First-principles data

## amorphous InGaZnO<sub>4</sub> surface at a coverage of 6.9 OH per nm², surface O atom (bonded to Zn and Ga, and to B of the adsorbate; 0.5 Å below the adsorbate-free surface's top heavy atom) beside intact adsorbed BF3, adsorbed at a surface density of 0.86 × 10¹⁴ per cm²
PBEsol ΔSCF on r²SCAN+rVV10 geometries results
remark: its lab check passed, but had no case like this; one small patch, and a learned potential made the glass; the surface is metastable, as it has a lower form; partly dissociated, with a bond stretched by over 18%; a bond of the surface opens
BE(O 1s) relative to E<sub>vac</sub> of the surface prior to adsorption (single-line experimental calibration): 536.16 eV
E<sub>B</sub>(O 1s) − E<sub>B</sub>(substrate O 1s): 1.51 eV

## α-cristobalite SiO2(101) with 4.9 single silanols per nm², O atom (in C3H9O3Si; bonded to 2 O) of the adsorbed product of the step O-SiMe3* + O3 → O-SiMe2(OOOMe)* (earlier: SiMe3(NMe2) binds at O-H and loses NMe2 as HNMe2), coverage 0.61 per nm²
PBEsol ΔSCF on r²SCAN+rVV10 geometries results
remark: its lab check passed, but had no case like this; the product may have lower forms; less sure, as electrons probably drifted into a level that the hole pulls down
BE(O 1s) relative to E<sub>vac</sub> of the surface prior to adsorption (single-line experimental calibration): 540.98 eV
E<sub>B</sub>(O 1s) − E<sub>B</sub>(substrate O 1s): 3.04 eV